First-principles data

Q: What does HSE06 give for a dangling bond on a Ga atom bonded to three N, with Cl added, near the interface of SiO2 on the polar orientations of GaN (0.6 Å deep in GaN, interface 1, Ga-face (0001) GaN/SiO2) (remark: one site in one model; the passivant doesn't stay bonded at the defect; the defect moves or rebonds away from this site)?
A: The net spin magnetic moment in charge state 0 is 0.00 Bohr magnetons, the d_min of the Cl atom (bond to Ga, q = 0) is 2.262 Å and the IAO partial charge on Cl (charge state 0) is -0.15 e.

Q: What does HSE06 give for In on Si's site near the interface of pseudomorphic Si0.75Ge0.25 on Si(001) (site with 4 bonded Si neighbours, 2.0 Å into Si from interface 1) (remark: one site in one model)?
A: The net spin magnetic moment in charge state -1 is 0.00 Bohr magnetons, the d_min of the In atom (bond to Si, q = -1) is 2.516 Å and the IAO partial charge on In (charge state -1) is -0.10 e.

Task: estimate the HSE06 result for an O vacancy near the interface of HfO2/SiO2 on Si(001) (model 2) (1.0 Å into the amorphous SiO2 from interface 3, the second interface of SiO2 with HfO2, at a site bonded to 2 Si) (remark: one site in one model).
Answer: net spin magnetic moment in charge state 0 0.00 Bohr magnetons and minimum Si–Si distance across the vacancy (q = 0) 2.48 Å

Task: estimate the r2SCAN+rVV10 result for one O atom on unsupported pristine monolayer WSe2 in the 1H phase (translocation transition state) (remark: the highest hop lies on one face, not in the crossing).
Answer: M_tot (spin) 0.00 Bohr magnetons

Task: estimate the r2SCAN+rVV10 result for an isolated Br atom on free-standing graphene containing a 21.8° tilt GB composed of five- and seven-membered rings (translocation transition state) (remark: bonds of the sheet break open).
Answer: M_tot (spin) 0.00 Bohr magnetons

Task: estimate the HSE06 result for the O interstitial at the a-SiO2/a-InGaZnO4 interface, structural model 2 (host a-SiO2, depth from interface 2: 0.4 Å, bonded neighbors: 2 O at q = +2, 1 Si and 2 Zn at q = -2) (remark: one site in one model).
Answer: net spin magnetic moment in charge state -1 1 Bohr magnetons, d_min of the O atom (bond to Zn, q = -1) 1.898 Å, IAO partial charge on O (charge state -1) -0.75 e and largest atomic Hirshfeld spin population, on O, charge state -1 0.88 Bohr magnetons

Q: What does HSE06 give for Sn on Ga's site with added H near the interface of amorphous Al2O3 on β-Ga2O3(-201) (0.5 Å into the β-Ga2O3 from interface 1) (remark: one site in one model)?
A: The net spin magnetic moment in charge state +1 is 1 Bohr magnetons and the largest atomic Hirshfeld spin population, on Sn, charge state +1 is 0.36 Bohr magnetons.

Task: estimate the HSE06 result for near-interfacial V_O (S added) in HfO2/Si(001) (a-HfO2, 0.3 Å from interface 1 = upper Si(001) surface in contact with HfO2) (remark: one site in one model).
Answer: net spin magnetic moment in charge state +2 0.00 Bohr magnetons, d_min of the S atom (bond to Si, q = +2) 2.127 Å and IAO partial charge on S (charge state +2) -0.37 e